{"compound": "Ru3Pt5Al8", "space_group": "Pm-3m", "method": "PET-OMat-S (machine-learned potential)", "energy of mixing from RuAl and PtAl in the Pm-3m structure [meV/atom]": -78.21, "Poisson's ratio (Hill average)": 0.359}